First-principles data

1. hexagonal U2Hf (P6/mmm): GGA-PBEsol elastic Debye temperature 288.8 K
2. Cd3Be2Se4Te (R3m): r²SCAN elastic Debye temperature 212.6 K
3. monoclinic FeCo2Rh (C2/m): PET-OMat-S (machine-learned potential) elastic Debye temperature 456.8 K
4. tetragonal Ca3BeN2O (P4/mmm): GGA-PBEsol elastic Debye temperature 567.6 K
5. orthorhombic Hg3ZnSe4 (Amm2): SOGGA11 elastic Debye temperature 171.9 K
6. trigonal Ga2Al4AsSb5 (P3m1): GGA-PBEsol elastic Debye temperature 282.7 K
7. Ge5Si3C6 (Cm): PET-OMat-S (machine-learned potential) elastic Debye temperature 654.8 K
8. Al2SiSe (R-3m): HSE elastic Debye temperature 401.4 K